Computed values

Calculations on tetragonal scheelite BiVO$_{4}$ with r²SCAN yield a root-mean-square displacement of bismuth along the c axis at 298 K of 0.111 angstrom, a Bi RMS displacement ⊥ c at 298 K of 0.096 angstrom, a root-mean-square displacement of vanadium along the c axis at 298 K of 0.082 angstrom, a V RMS displacement ⊥ c at 298 K of 0.066 angstrom, a root-mean-square displacement of oxygen along the c axis at 298 K of 0.100 angstrom and an O RMS displacement ⊥ c at 298 K of 0.099 angstrom.
With r2SCAN+rVV10, we obtain for Ba$_{2}$Ag$_{2}$HfSe$_{5}$ [#12] a root mean square displacement (RMSD) of Ag along the crystallographic a axis at 298 K of 0.164 angstrom, an rms displacement of Ag along the b axis at 298 K of 0.159 angstrom, a root-mean-square displacement of silver along the c axis at 298 K of 0.150 angstrom, a root mean square displacement (RMSD) of Ba along the crystallographic a axis at 298 K of 0.128 angstrom, an rms displacement of Ba along the b axis at 298 K of 0.093 angstrom and a root-mean-square displacement of barium along the c axis at 298 K of 0.108 angstrom.
Calculations on SrCu(TeO$_{3}$)$_{2}$ [#15] with r²SCAN yield a root mean square displacement (RMSD) of Te along the crystallographic a axis at 298 K of 0.108 angstrom, an rms displacement of Te along the b axis at 298 K of 0.093 angstrom, a root-mean-square displacement of tellurium along the c axis at 298 K of 0.100 angstrom, a root mean square displacement (RMSD) of O along the crystallographic a axis at 298 K of 0.141 angstrom, an rms displacement of O along the b axis at 298 K of 0.113 angstrom and a root-mean-square displacement of oxygen along the c axis at 298 K of 0.116 angstrom.
Calculations on AgCu$_{2}$PS$_{4}$ [#31] with r²SCAN yield a root mean square displacement (RMSD) of P along the crystallographic a axis at 298 K of 0.086 angstrom, an rms displacement of P along the b axis at 298 K of 0.085 angstrom, a root-mean-square displacement of phosphorus along the c axis at 298 K of 0.082 angstrom, a root mean square displacement (RMSD) of S along the crystallographic a axis at 298 K of 0.099 angstrom, an rms displacement of S along the b axis at 298 K of 0.106 angstrom and a root-mean-square displacement of sulfur along the c axis at 298 K of 0.096 angstrom.
Calculations on La$_{2}$GaSbO$_{7}$ [#74] with r²SCAN yield a root mean square displacement (RMSD) of Sb along the crystallographic a axis at 298 K of 0.051 angstrom, an rms displacement of Sb along the b axis at 298 K of 0.053 angstrom, a root-mean-square displacement of antimony along the c axis at 298 K of 0.053 angstrom, a root mean square displacement (RMSD) of O along the crystallographic a axis at 298 K of 0.075 angstrom, an rms displacement of O along the b axis at 298 K of 0.078 angstrom and a root-mean-square displacement of oxygen along the c axis at 298 K of 0.076 angstrom.
Calculations on SrZr$_{4}$(PO$_{4}$)$_{6}$ [#148] with r²SCAN yield a root-mean-square displacement of oxygen along the c axis at 298 K of 0.123 angstrom and an O RMS displacement ⊥ c at 298 K of 0.118 angstrom.
Calculations on Ba(ClO$_{3}$)$_{2}$·H$_{2}$O [#15] with r²SCAN yield a root mean square displacement (RMSD) of Cl along the crystallographic a axis at 298 K of 0.118 angstrom, an rms displacement of Cl along the b axis at 298 K of 0.123 angstrom, a root-mean-square displacement of chlorine along the c axis at 298 K of 0.118 angstrom, a root mean square displacement (RMSD) of O along the crystallographic a axis at 298 K of 0.176 angstrom, an rms displacement of O along the b axis at 298 K of 0.157 angstrom and a root-mean-square displacement of oxygen along the c axis at 298 K of 0.150 angstrom.
Calculations on InAlMoO$_{6}$ [#102] with r²SCAN yield a root-mean-square displacement of oxygen along the c axis at 298 K of 0.069 angstrom and an O RMS displacement ⊥ c at 298 K of 0.074 angstrom.
Calculations on Ca$_{2}$NiMnO$_{6}$ [#149] with r2SCAN+U yield a root-mean-square displacement of oxygen along the c axis at 298 K of 0.079 angstrom and an O RMS displacement ⊥ c at 298 K of 0.085 angstrom.
Calculations on Mg$_{2}$GaCr$_{3}$S$_{8}$ [#166] with r²SCAN yield a root-mean-square displacement of magnesium along the c axis at 298 K of 0.093 angstrom, a Mg RMS displacement ⊥ c at 298 K of 0.092 angstrom, a root-mean-square displacement of gallium along the c axis at 298 K of 0.083 angstrom, a Ga RMS displacement ⊥ c at 298 K of 0.098 angstrom, a root-mean-square displacement of chromium along the c axis at 298 K of 0.078 angstrom and a Cr RMS displacement ⊥ c at 298 K of 0.077 angstrom.
Calculations on PtAlCrO$_{6}$ [#102] with r²SCAN yield a root-mean-square displacement of oxygen along the c axis at 298 K of 0.058 angstrom and an O RMS displacement ⊥ c at 298 K of 0.067 angstrom.
Calculations on LaCuSb$_{2}$ [#129] with r2SCAN+rVV10 yield a root-mean-square displacement of lanthanum along the c axis at 298 K of 0.092 angstrom, a La RMS displacement ⊥ c at 298 K of 0.081 angstrom, a root-mean-square displacement of copper along the c axis at 298 K of 0.109 angstrom, a Cu RMS displacement ⊥ c at 298 K of 0.155 angstrom, a root-mean-square displacement of antimony along the c axis at 298 K of 0.118 angstrom and a Sb RMS displacement ⊥ c at 298 K of 0.090 angstrom.
Calculations on Mg2Ga2Se4S [P-3m1] with r2SCAN+rVV10 yield a root-mean-square displacement of sulfur along the c axis at 298 K of 0.096 angstrom and a S RMS displacement ⊥ c at 298 K of 0.100 angstrom.
Calculations on LiMnO(AsO$_{4}$) [#2] with r2SCAN+U yield a root mean square displacement (RMSD) of Li along the crystallographic a axis at 298 K of 0.112 angstrom, an rms displacement of Li along the b axis at 298 K of 0.125 angstrom, a root-mean-square displacement of lithium along the c axis at 298 K of 0.138 angstrom, a root mean square displacement (RMSD) of Mn along the crystallographic a axis at 298 K of 0.060 angstrom, an rms displacement of Mn along the b axis at 298 K of 0.060 angstrom and a root-mean-square displacement of manganese along the c axis at 298 K of 0.055 angstrom.
Calculations on LaScS3 [Pnma] with r²SCAN yield a root mean square displacement (RMSD) of S along the crystallographic a axis at 298 K of 0.092 angstrom, an rms displacement of S along the b axis at 298 K of 0.096 angstrom and a root-mean-square displacement of sulfur along the c axis at 298 K of 0.100 angstrom.
Calculations on Cu$_{2}$MgO$_{4}$ [#160] with r²SCAN yield a root-mean-square displacement of copper along the c axis at 298 K of 0.071 angstrom, a Cu RMS displacement ⊥ c at 298 K of 0.066 angstrom, a root-mean-square displacement of magnesium along the c axis at 298 K of 0.073 angstrom, a Mg RMS displacement ⊥ c at 298 K of 0.075 angstrom, a root-mean-square displacement of oxygen along the c axis at 298 K of 0.078 angstrom and an O RMS displacement ⊥ c at 298 K of 0.078 angstrom.
With r²SCAN, we obtain for Ba2Cu3O5 [Immm] a root mean square displacement (RMSD) of O along the crystallographic a axis at 298 K of 0.097 angstrom, an rms displacement of O along the b axis at 298 K of 0.087 angstrom and a root-mean-square displacement of oxygen along the c axis at 298 K of 0.108 angstrom.
With r²SCAN, we obtain for CuGa$_{3}$As$_{2}$Se$_{2}$ [#115] a root-mean-square displacement of copper along the c axis at 298 K of 0.127 angstrom, a Cu RMS displacement ⊥ c at 298 K of 0.124 angstrom, a root-mean-square displacement of gallium along the c axis at 298 K of 0.095 angstrom, a Ga RMS displacement ⊥ c at 298 K of 0.092 angstrom, a root-mean-square displacement of arsenic along the c axis at 298 K of 0.087 angstrom and an As RMS displacement ⊥ c at 298 K of 0.084 angstrom.
Calculations on GeSi$_{2}$S$_{6}$ [#15] with r²SCAN yield a root mean square displacement (RMSD) of S along the crystallographic a axis at 298 K of 0.119 angstrom, an rms displacement of S along the b axis at 298 K of 0.124 angstrom and a root-mean-square displacement of sulfur along the c axis at 298 K of 0.116 angstrom.
Calculations on CaScRuO$_{6}$ [#163] with r²SCAN yield a root-mean-square displacement of oxygen along the c axis at 298 K of 0.107 angstrom and an O RMS displacement ⊥ c at 298 K of 0.094 angstrom.
With r2SCAN+U, we obtain for MgFeRhO4 [P4122] a root-mean-square displacement of oxygen along the c axis at 298 K of 0.072 angstrom and an O RMS displacement ⊥ c at 298 K of 0.073 angstrom.
With r²SCAN, we obtain for Cs$_{2}$CrO$_{4}$ [#62] a root mean square displacement (RMSD) of Cs along the crystallographic a axis at 298 K of 0.147 angstrom, an rms displacement of Cs along the b axis at 298 K of 0.149 angstrom, a root-mean-square displacement of cesium along the c axis at 298 K of 0.148 angstrom, a root mean square displacement (RMSD) of Cr along the crystallographic a axis at 298 K of 0.120 angstrom, an rms displacement of Cr along the b axis at 298 K of 0.123 angstrom and a root-mean-square displacement of chromium along the c axis at 298 K of 0.121 angstrom.
With r2SCAN+U, we obtain for Sr$_{2}$FeGaO$_{5}$ [#36] a root mean square displacement (RMSD) of Ga along the crystallographic a axis at 298 K of 0.065 angstrom, an rms displacement of Ga along the b axis at 298 K of 0.082 angstrom, a root-mean-square displacement of gallium along the c axis at 298 K of 0.074 angstrom, a root mean square displacement (RMSD) of O along the crystallographic a axis at 298 K of 0.085 angstrom, an rms displacement of O along the b axis at 298 K of 0.092 angstrom and a root-mean-square displacement of oxygen along the c axis at 298 K of 0.085 angstrom.
With r²SCAN, we obtain for Mn$_{2}$GeSe$_{4}$ olivine a root mean square displacement (RMSD) of Se along the crystallographic a axis at 298 K of 0.105 angstrom, an rms displacement of Se along the b axis at 298 K of 0.108 angstrom and a root-mean-square displacement of selenium along the c axis at 298 K of 0.097 angstrom.